Simulation summary

crystal; space group; functional; remark; result
SnBa₃S₄; Pmm2; r²SCAN and r²SCAN+rVV10; signs depend on the cell's orientation; "ions' part of the Pockels coefficient (r51) 13.8 pm/V; ions' part of the Pockels coefficient (r13) -3.04 pm/V; ions' part of the Pockels coefficient (r33) 0.88 pm/V; ions' part of the Pockels coefficient (r23) -1.36 pm/V; ions' part of the Pockels coefficient (r42) 0.42 pm/V"
Al₇GaN₈; Cm; r²SCAN; signs depend on the cell's orientation; "ions' part of the Pockels coefficient (r11) -1.52 pm/V; ions' part of the Pockels coefficient (r21) 0.76 pm/V; ions' part of the Pockels coefficient (r31) 0.76 pm/V; ions' part of the Pockels coefficient (r53) 0.51 pm/V; ions' part of the Pockels coefficient (r62) 0.50 pm/V; ions' part of the Pockels coefficient (r23) -0.01 pm/V"
Zn₂Ba₂O₂TeSe; P3m1; r²SCAN; signs depend on the cell's orientation; "ions' part of the Pockels coefficient (r33) -2.01 pm/V; ions' part of the Pockels coefficient (r51) -0.35 pm/V; ions' part of the Pockels coefficient (r13) -0.29 pm/V; ions' part of the Pockels coefficient (r22) 0.33 pm/V"
PdP₂S₆; C2; r²SCAN and r²SCAN+rVV10; signs depend on the cell's orientation; "ions' part of the Pockels coefficient (r61) -0.11 pm/V; ions' part of the Pockels coefficient (r12) 0.08 pm/V; ions' part of the Pockels coefficient (r22) -0.03 pm/V; ions' part of the Pockels coefficient (r32) 0.14 pm/V; ions' part of the Pockels coefficient (r43) -0.02 pm/V; ions' part of the Pockels coefficient (r52) -0.01 pm/V"